* amorphous phase of InGaZnO4 (3 K/ps quench), In atom (bonded to 6 O; 3.44 Å from the defect) at an O vacancy (charge 0; the missing O was bonded to 3 Ga; nearest metals Ga at 1.7 Å, Ga at 1.9 Å, Ga at 2.4 Å, Ga at 2.8 Å and Zn at 3.3 Å): r2SCAN meta-GGA (remark: not checked against measurements; a learned potential made the glass; with the core hole its sign may differ) initial-state In 1s binding energy relative to the average for indium in the defect-free film -0.18 eV, initial-state In 1s core-level binding energy shift relative to the same atom in the defect-free structure 0.08 eV